Calculated properties

At the PET-OMat-S (machine-learned potential) level, Cr<sub>3</sub>Au<sub>5</sub> (Cmmm, #65) (remark: not the ground state) shows a cell volume per atom of 17.2 A^3/atom.
According to r²SCAN, TiTa<sub>4</sub> (Fmmm, #69) has a cell volume per atom of 17.9 A^3/atom.